Simulation summary

crystal; space group; system; method; remark; V/N [Å3/atom]
Ag3Pd; Pm-3m; -; EAM (force field); -; 16.3
Zn5CdSSe5; Pm; -; PBEsol; -; 22.7
LuSbI6; C2; -; r2SCAN+D3(BJ); -; 41.9
AgCs2GaF6; P-3m1; -; r2SCAN+SOC; -; 20.4
Al3WTi2; R-3m; -; optB86b-vdW; -; 16.2
MgCd2ZnTe4; Pmm2; -; r2SCAN; -; 33.1
SnGe3RuP4; P1; -; r2SCAN; -; 19.1
TaNbAs4; Cm; -1.5% uniaxial strain along [001]; r2SCAN; -; 18.0
Au2VZr5; P-4m2; -; HSE06; not the ground state; 20.1
Al3Ga4N5AsP; Cm; -; PBEsol; -; 13.3
CoPt2Sn; P4/mmm; -; r2SCAN; not the ground state; 15.5
MoTaSi; Fmmm; -; PET-OMAD-S (machine-learned potential); -; 15.0